First-principles data

Crystal & Functional & Result \\
\hline
TiN/2.8 nm HfO$_{2}$/0.7 nm SiO$_{2}$ (O-plane vacancies: 3, contact-plane vacancies: 4, 2nd plane: 4 C) & PBEsol rigid separation & work of separation 9.50 J/m² \\
TiC on 2.5 nm HfO2 and 0.7 nm SiO2, oxygen plane with 2 N, contact plane with 4 Al & DFT (PBE) & work of separation 4.82 J/m² \\
NiSi$_{2}$-contacted silicon with the Pd-first A-type interface at a doping level of 2.5×10²⁰/cm³ & DFT (PBEsol) & work of separation 2.20 J/m² \\
Zr$_{3}$Si$_{5}$/Si interface with 1/3 ML Al in plane 1 and a doping concentration of 3 × 10²⁰ cm⁻³ & PBE & work of separation 2.46 J/m²; Fermi level's depth in the slab's own bands 0.00 eV; log10 of the n-type contact resistivity -9.34 Ω cm²; log10 of the p-type contact resistivity -8.54 Ω cm² \\